First-principles data

* ordered GaSb0.25As0.75 (space group Pm): PBEsol+D3(BJ) (remark: doubtful: it includes the strain energy of another functional's geometry) energy relative to the ordered P63mc structure 4.649 meV/atom
* ordered GaTe0.5S0.5 (space group P-6m2), P3m1-ordered, unlike-pair fraction 0%: rev-vdW-DF2 (remark: doubtful: a label or description may not fit the structure that was computed) energy relative to the ordered P63mc structure 0.047 meV/atom